SrMnP (space group P4/nmm); GGA-PBEsol; lattice constant a: 3.743 Å; lattice constant c: 9.186 Å